Calculated properties

crystal, space group, theory, mean atomic volume [Å³/atom]
Sr2AlS3, P-31m, DFT (r2SCAN), 26.4
YTa3N6, P2_1/c, DFT (r2SCAN), 12.2
Cu3MoO6, P-1, DFT (r2SCAN), 11.2
CdFe4V2O12, P6_3/mmc, r2SCAN+U, 12.2
Sr3Lu2Fe2Nb2As2N6S, I4mm, DFT (r2SCAN), 16.5
Sr3MgGeP4, Pnma, DFT (r2SCAN), 25.2
ZrAs2O5, P1, r2SCAN+rVV10, 12.9
Pb3ZrO5, P-1, r2SCAN+rVV10, 16.9